First-principles data

crystal & symmetry & case & theory & remark & formation energy E_f [eV] \\
\hline
NiPt & No. 12 & neutral Ni vacancy (next to 4 Ni and 8 Pt), 32-atom cell, Ni-rich growth conditions & r²SCAN+rVV10 & doubtful: it includes the strain energy of another functional's geometry & 1.49 \\
Mg₃Rh₄Ti & No. 166 & neutral Mg vacancy (next to 6 Mg and 8 Rh), 32-atom simulation cell, with respect to the elemental phases & PBEsol & - & 3.40 \\
Mg₃S₅Te₃Zn₅ & No. 156 & neutral Zn vacancy (site 4 of 5), 48-atom simulation cell, with respect to the elemental phases & WC & doubtful: it includes the strain energy of another functional's geometry & 2.76 \\
MnCu3Al4 & P4/mmm & neutral Mn-on-Cu antisite (next to 8 Al and 6 Cu), 32-atom cell, from the pure elements & r²SCAN+rVV10 & doubtful: it includes the strain energy of another functional's geometry & -0.53 \\